Calculated properties

LaAl$_2$Ge$_2$ (P$\bar{3}$m1, no. 164) by GGA-PBEsol => formation energy per atom -0.49 eV per atom
Ge$_2$Ga$_2$S$_5$ (P$\bar{3}$m1, no. 164) by DFT-LDA => formation energy per atom -0.53 eV per atom
TbNi9Ge2 (I41/amd, No. 141) by GGA-PBE => formation energy per atom -0.34 eV per atom
CoNiGe$_2$ (P2$_1$, no. 4) by GGA-PBEsol => formation energy per atom -0.27 eV per atom
Co$_3$IrSi$_4$ (R3, no. 146) by PET-OMat-S (machine-learned potential) => formation energy per atom -0.59 eV per atom
HfGe$_4$SiN$_8$ (R3m, no. 160) by PET-OMAD-S (machine-learned potential) => formation energy per atom -0.48 eV per atom
Sn$_2$GeSi (P3m1, no. 156) by DFT-LDA (remark: doubtful: it includes the strain energy of another functional's geometry) => formation energy per atom 0.13 eV per atom
TiTaNbRu3 (Pmm2) by GGA-PBEsol => formation energy per atom -0.41 eV per atom
Cd$_5$Zn$_3$S$_8$ (Cm, no. 8) by LAK (remark: doubtful: it includes the strain energy of another functional's geometry) => formation energy per atom -0.99 eV per atom
HfTiS4 (Pc) by GGA-PBEsol => formation energy per atom -1.34 eV per atom
HgAlO2 (R-3m) by optB88-vdW (remark: doubtful: it includes the strain energy of another functional's geometry) => formation energy per atom -2.13 eV per atom
Cs$_3$AgS (P6$_3$/mmc, no. 194) by r²SCAN => formation energy per atom -0.58 eV per atom